Calculated properties

formula; space group; system; experimental value; method; result
TlInCo4; P-6m2, #187; at 6 GPa; -; LDA; theoretical band gap Eg 0.00 eV
zinc-blende AlSb; -; at 0.5 GPa; -; PBE; enthalpy relative to the wurtzite phase -7.87 meV per atom
MgNiO2; R-3m; -; -; PBEsol; magnetic moment per atom 0.50 μB/atom
rhombohedral Al4C3; R-3m, #166; -1% [0001] uniaxial strain; "unstrained Al4C3 (9R, R-3m): a = 3.33, c = 24.89 Å (X-ray diffraction); unstrained Al4C3 (hexagonal, R-3m): density 2.99 g/cm³"; PBE; "a 3.360 Å; c lattice constant 24.88 Å; crystal density 2.948 g/cc; ⟨dNN⟩ 1.968 Å; smallest first-neighbour distance of carbon 1.917 Å; longest C bond length in the first coordination shell 2.178 Å"
ordered Ge2.5Si0.5N4; Pm, #6; -; -; PBE; average electron effective mass 0.27 mₑ
CoRuMo2; P4/mmm, #123; -; -; MACE-MPA-0 (machine-learned potential); average volume per atom 14.0 Å3/atom
Ga4B2N3P3; P3m1, #156; -; -; LDA; density of states within about 0.4 eV of the Fermi energy 0.147 states/eV per atom
Li2SbNbO6; R3, #146; -; -; PBEsol; theoretical band gap Eg 3.01 eV